Computed values

## Ta$_2$Ti$_2$Si$_3$Ge [Pm]
DFT-PBEsol results
E$_{form}$: -0.43 eV atom⁻¹

## ordered Ta$_{0.4}$Nb$_{0.6}$N [R$\bar{3}$m]
DFT-PBEsol results
E$_{form}$: -1.16 eV atom⁻¹

## ordered In$_{0.5}$Al$_{0.5}$Bi [R$\bar{3}$m]
DFT-PBE results
E$_{form}$: 0.12 eV atom⁻¹

## GdPtHg [Pnma]
PBE+U results
E$_{form}$: -0.80 eV atom⁻¹

## Sr$_3$PdMnO$_6$ [R$\bar{3}$c]
PBE+U results
E$_{form}$: -2.43 eV atom⁻¹

## V4AlTe8 [F-43m]
SevenNet-l3i5 (machine-learned potential) results
E$_{form}$: -0.40 eV atom⁻¹

## LaB$_6$ [Pm$\bar{3}$m]
BLYP results
E$_{form}$: -0.56 eV atom⁻¹
expt.: formation enthalpy -400 kJ/mol (cubic hexaboride)

## W$_2$MoO$_9$ [Cmmm]
DFT-r2SCAN results
remark: doubtful: it includes the strain energy of another functional's geometry
E$_{form}$: -2.15 eV atom⁻¹

## Ge$_2$SbGaTe$_5$ [P3m1]
rev-vdW-DF2 results
E$_{form}$: -0.12 eV atom⁻¹

## TiNbSiGe [Pmmm]
PET-OMat-S (machine-learned potential) results
E$_{form}$: -0.36 eV atom⁻¹

## Hf$_3$ZrNb$_2$N$_6$ [P$\bar{3}$m1]
MACE-MPA-0 (machine-learned potential) results
E$_{form}$: -1.55 eV atom⁻¹

## GeGa$_4$Te$_7$ [P$\bar{3}$m1]
r²SCAN+rVV10 results
E$_{form}$: -0.19 eV atom⁻¹

## K$_2$CoPdF$_6$ [P4/mmm]
DFT-PBEsol results
E$_{form}$: -1.97 eV atom⁻¹

## Sn3Zn2CdS3Se3 [P31m]
DFT-r2SCAN results
E$_{form}$: -0.49 eV atom⁻¹

## VSi5C6 [P-4m2]
DFT-r2SCAN results
remark: doubtful: it includes the strain energy of another functional's geometry
E$_{form}$: -0.22 eV atom⁻¹

## Cd$_3$Zn$_3$S$_5$Te [P3m1]
DFT (LDA) results
remark: doubtful: it includes the strain energy of another functional's geometry
E$_{form}$: -0.67 eV atom⁻¹